Zr₄CoN₂ (Cmcm); DFT-r2SCAN; magnetic moment 0.00 μB per atom
Ca2VO4Br (Pbcm); DFT-r2SCAN; magnetic moment 0.00 μB per atom
InGa3As4 (P-43m); DFT-r2SCAN; magnetic moment 0.00 μB per atom
NiRu2Al3 (Cmmm); DFT-r2SCAN; magnetic moment 0.00 μB per atom
TiAl₂ (P6₃/mmc); DFT-r2SCAN; magnetic moment 0.00 μB per atom
Ac₂SnTe (I4₁/amd); r²SCAN+rVV10; magnetic moment 0.00 μB per atom
Pd₈ReSe₁₅ (P1); r²SCAN+rVV10; magnetic moment 0.00 μB per atom
LiH2SeI (Pmma); optB86b-vdW; magnetic moment 0.00 μB per atom